First-principles data

The (110) surface of ScHf4Zn5 in P4/mmm (4.6 Å film) was studied in r2SCAN+SOC, where its work function equals 4.08 eV.